Simulation summary

Gd2Si0.875Ge0.125O5 (space group P21/c), random alloy by r2SCAN meta-GGA => average sphere-integrated spin moment magnitude per Gd atom 6.86 μ_B
Lu$_x$Gd$_{1-x}$TaO$_4$ (x = 0.5) (space group #13), disordered solid solution by r2SCAN meta-GGA => average sphere-integrated spin moment magnitude per Gd atom 6.86 μ_B
Zn$_x$Cr$_{1-x}$O (x = 0.875) (space group #186), disordered solid solution by r2SCAN meta-GGA => average sphere-integrated spin moment magnitude per Cr atom 2.79 μ_B
In0.75Mn0.25N (space group P63mc), random alloy by r2SCAN meta-GGA => average sphere-integrated spin moment magnitude per Mn atom 3.16 μ_B
Zr0.952Mo0.048S2 (space group P-3m1), random alloy by r2SCAN+rVV10 => average sphere-integrated spin moment magnitude per Mo atom 1.26 μ_B
Co$_x$Mg$_{1-x}$F$_2$ (x = 0.75) (space group #136), disordered solid solution by r2SCAN+U => average sphere-integrated spin moment magnitude per Co atom 2.64 μ_B
CaV$_x$Ti$_{1-x}$O$_3$ (x = 0.75) (space group #62), disordered solid solution by r2SCAN+U => average sphere-integrated spin moment magnitude per V atom 0.75 μ_B
FePt0.5Pd0.5 (space group P4/mmm), random alloy by r2SCAN meta-GGA => average sphere-integrated spin moment magnitude per Fe atom 3.29 μ_B, average sphere-integrated spin moment magnitude per Pd atom 0.39 μ_B, average sphere-integrated spin moment magnitude per Pt atom 0.44 μ_B
CoPt0.25Sn0.75F6 (space group R-3), random alloy by r2SCAN+U => average sphere-integrated spin moment magnitude per Co atom 2.65 μ_B
(Fe$_x$Rh$_{1-x}$)$_2$O$_3$ (x = 0.75) (space group #167), disordered solid solution by r2SCAN+U => average sphere-integrated spin moment magnitude per Fe atom 3.88 μ_B, average sphere-integrated spin moment magnitude per Rh atom 0.07 μ_B, average sphere-integrated spin moment magnitude per O atom 0.06 μ_B
Fe0.25Ni0.75Si (space group P213), random alloy by r2SCAN meta-GGA => average sphere-integrated spin moment magnitude per Fe atom 0.41 μ_B
CaSn$_x$Rh$_{1-x}$O$_3$ (x = 0.75) (space group #62), disordered solid solution by r2SCAN meta-GGA => average sphere-integrated spin moment magnitude per Rh atom 0.52 μ_B
Bi2Ge0.5Mn0.5Te4 (space group R-3m), random alloy by r2SCAN+rVV10 => average sphere-integrated spin moment magnitude per Mn atom 4.45 μ_B